Simulation summary

## alpha-cristobalite SiO2 (101) surface carrying 4.9 × 10¹⁴ single silanols/cm², band of the Si-Si stretch of Si bonded to three Cl and Si (mixed with the symmetric Si-Cl stretch of Cl bonded to Si; one mode per cell) at the reacting site after the step O-SiMe3* + Si2Cl6 → O-Si(SiCl3)Cl2* + SiMe3Cl (earlier: SiMe3(NMe2) binds at O-H and loses NMe2 as HNMe2; SiCl3 = trichlorosilyl), simulation cell of 1.6 nm²
rev-vdW-DF2 results
remark: such values missed their lab check in r2SCAN+rVV10; the product may have lower forms
vibrational frequency in the harmonic approximation: 599 cm^-1